Computed values

CrB-type NiB / RPBE + Boltzmann transport (remark: the same calculation in r2SCAN missed its lab check) / electron mean free path at 295 K, as ρλ over the phonon-limited resistivity (along a): 11.1 nm / electron mean free path at 295 K, as ρλ over the phonon-limited resistivity (along b): 10.5 nm / electron mean free path at 295 K, as ρλ over the phonon-limited resistivity (along c): 9.68 nm / current-weighted electron mean free path at 295 K (along a): 12.0 nm / current-weighted electron mean free path at 295 K (along b): 11.1 nm / current-weighted electron mean free path at 295 K (along c): 10.8 nm
isolated Mn atom on a suspended pristine InSe monolayer / RPBE on r²SCAN+rVV10 geometries (remark: not checked against measurements; the top is a crossing of two electronic states; may not be converged) / barrier to pass through the sheet from its deepest site: 0.65 eV
amorphous-phase InGaZnO4, Ga atom (bonded to 4 O and 1 H; to 4 O without the defect; 1.68 Å from the defect) at interstitial H (charge -1; as H on metal; nearest metals Zn at 1.6 Å, Ga at 1.7 Å, Zn at 3.0 Å, Zn at 3.2 Å and Ga at 3.3 Å) / r²SCAN (remark: not checked against measurements; a learned potential made the glass; usually not the lowest form at this charge; without the cell's charged background, about 0.2 eV higher per unit of positive charge; with the core hole its sign may differ) / initial-state Ga 1s binding-energy shift (relative to its element's mean in the defect-free film): -0.08 eV / initial-state Ga 1s binding-energy shift (relative to the same atom without the defect): -0.11 eV
monoclinic Ga2O3, Ag at an interstitial site (Ag_i), in the lowest form on its migration path / r²SCAN (remark: not checked against measurements) / relaxation volume (charge +1, Fermi level at the valence band top): 17.2 Å³ / relaxation volume (charge +1, Fermi level at the conduction band bottom): 24.4 Å³
single Al atom on freestanding 1H-MoSe2 monolayer with an Se divacancy formed by removing the top and bottom Se atoms of one column / HSE06+rVV10 on r²SCAN+rVV10 geometries (remark: not checked against measurements) / barrier to pass through the sheet from where it lands: 1.27 eV / barrier to pass through the sheet from its deepest site: 1.49 eV
gas-phase dissociative electron attachment e⁻ + SiH(NHtBu) → SiH⁻ + NHtBu / B2GP-PLYP-D3(BJ)//ωB97X-D3(BJ) (remark: not checked against measurements) / thermochemical threshold energy at 0 K: 3.17 eV
bare Cu(111) slab, reaction thiophene → C4H3S* + H* (by C-H scission), 0.88 nm² cell / r²SCAN+rVV10 / Bader charge of the reacting C atom at the transition state: -0.43 e / Bader charge of the reacting H atom at the transition state: -0.04 e
the gas-phase dissociation Sn(iPr)(NMe2)⁺ → Sn(NMe2) + iPr⁺ / ωB97M-V//ωB97X-D3(BJ) (remark: not checked against measurements) / dissociation energy at 0 K: 2.06 eV
bare (100) face of TiN, C atom (bonded to H, C and S, and to Ti of the surface; one of 2 alike) of intact adsorbed thiophene, coverage 0.86 per nm² / PBEsol ΔSCF on r²SCAN+rVV10 geometries (remark: its lab check passed, but had no case like this) / core-level C 1s binding energy (from the Fermi level, calibrated to one measured line): 284.29 eV
an adlayer of PF3 on Al/Ru-terminated RuAl(110), 1.01 nm² cell / rev-vdW-DF2 (remark: a forced packing, past saturation) / work function (6.9 per nm²): 6.02 eV / mean Bader charge per adsorbate (6.9 per nm²): -0.13 e
polar orthorhombic (Pca21) HfO2 with Si on 6.25% of the cation sites, (001) film at -3% biaxial strain, one quasi-random Hf30Si2O64 cell / r²SCAN+rVV10 / mean Born effective charge of Si: 4.05 e / mean Born effective charge of Hf: 5.19 e / mean Born effective charge of O: -2.56 e
Si–N bond cleavage by aqueous HF2⁻ in the silicon nitride cluster model Si(NH2)F2-NH2, 3 further explicit waters, etchant at 1 mol/L, associative path / LC-ωPBE-D3(BJ)/SMD//B3LYP-D4 (remark: this method missed its lab check; ωB97M-V's Si-N barriers are far below those from measured etch rates) / Gibbs energy barrier at 25 °C (largest rise from the reactants or any minimum reached first): 43.6 kJ/mol / log10 of the Eyring rate per bond in s⁻¹ (25 °C, 1 mol/L of etchant): 5.2